- c-silicon, Mn_Si defect, total magnetic moment 3 μB for q = 0 and 4 μB for q = -1: HISS (remark: may be a broken-symmetry spin state; such values missed their lab check) vertical photoluminescence energy for electron capture at charge 0 0.54 eV, vertical optical transition energy for electron ionization at q = -1 0.78 eV, vertical emission energy for radiative hole capture at charge state -1 0.65 eV, vertical hole photoionization energy of the defect in charge state 0 0.88 eV
- low-density amorphous InGaZnO4 (5.24 g/cm³), O atom (bonded to 1 In, 1 Ga and 1 Zn; 3.84 Å from the defect) at interstitial H (charge -1; as H on metal; nearest metals In at 1.8 Å, Zn at 2.0 Å, Zn at 2.4 Å, Zn at 2.5 Å and In at 3.2 Å): LAK on r2SCAN geometries (remark: such values missed their lab check; a learned potential made the glass; usually not the lowest form at this charge) ¹⁷O quadrupolar coupling constant C_Q 4.46 MHz
- the reaction RuO2* → RuO* + O* on Ru(0001) precovered with 3.9 C per nm², 1.02 nm² cell: harmonic transition-state theory on rev-vdW-DF2 (remark: this method missed its lab check on clean surfaces' barriers; the search may have missed a lower arrangement of the layer; any barrier to entering the layer is left out) log₁₀ of the reaction probability per gas-surface collision at 300 °C, without blocking by the layer 0.0
- methylated amorphous SiO2 as a model for SiOCH, with 2.8 Si–CH3 nm⁻² and 1.4 OH nm⁻², reaction HCOOH → O2CH* + H* (by O-H scission, opening one of the surface's Si-O bonds), surface cell area 1.45 nm², p = 10 Pa: transition-state theory on HSE06-D3(BJ)//r2SCAN+rVV10 (remark: r2SCAN+rVV10 missed its lab check on sticking probabilities; one patch of a glass that a learned potential made; the product can fall back, so it assumes a further step that takes 1 s; the slab may have a lower form; with estimated vibrations) log10 of the net rate per site in s⁻¹ at 150 °C, ignoring competing reactions -17.8, log10 of the net rate per site in s⁻¹ at 250 °C, ignoring competing reactions -17.1, log10 of the net rate per site in s⁻¹ at 350 °C, ignoring competing reactions -16.7, log10 of the net rate per site in s⁻¹ at 450 °C, ignoring competing reactions -16.4
- a free-standing (011) film of 8 cation layers cut from polar orthorhombic (Pca21) HfO2, polar axis c, with 3 HCl taken up on each face per 37 Å² cell: PBEsol on r2SCAN+rVV10 geometries (remark: not checked against measurements; includes the effect of the field from its faces' net charge; it may have no barrier to the lower form; rough, as the bare film leaves this phase; only metastable) E_ads per HCl on the clean slab (negative if exothermic) -1.064 eV
- a-Si3N4 surface bearing 4.3 NH2 groups and 4.3 NH groups per nm², reaction N-H* + Hf(NMe2)4 → N-Hf(NMe2)3* + HNMe2 (Hf(NMe2)4 = tetrakis(dimethylamido)hafnium), slab cell with a surface area of 1.16 nm²: ωB97M-V//r2SCAN+rVV10 (remark: not checked against measurements; includes a surface proton's move; its edge-sharing tetrahedra may be unusually reactive; one patch of a glass that a learned potential made; the slab has a lower form) reaction energy to the adsorbed products, relative to the separated reactants -1.12 eV, overall reaction energy, separated reactants to separated products -0.39 eV, overall reaction energy, separated reactants to separated products (annealed surface) -1.27 eV, gaseous product desorption energy 0.73 eV
- a single Sb adatom at a close-packed step of Mo(110): transition-state theory on r2SCAN+rVV10 (remark: this method missed its lab check on barriers; the slab's magnetism may be an artefact; the prefactor is assumed, and may be tenfold off) step-down rate per path via exchange with a step-edge atom at 25 °C 5.8e-06 s⁻¹, step-down rate per path via exchange with a step-edge atom at 100 °C 0.019 s⁻¹, step-down rate per path via exchange with a step-edge atom at 250 °C 200 s⁻¹, step-down rate per path via exchange with a step-edge atom at 400 °C 33000 s⁻¹
- an isolated pair of neutral O and Si atoms, lowest electronic state found, the interaction energy over the bare nuclei's repulsion: scalar-relativistic r2SCAN (remark: not checked against measurements) screening function of the repulsive pair potential at 0.1 Å 0.526, screening function of the repulsive pair potential at 0.125 Å 0.462, screening function of the repulsive pair potential at 0.15 Å 0.410, screening function of the repulsive pair potential at 0.2 Å 0.330, screening function of the repulsive pair potential at 0.25 Å 0.267, screening function of the repulsive pair potential at 0.3 Å 0.213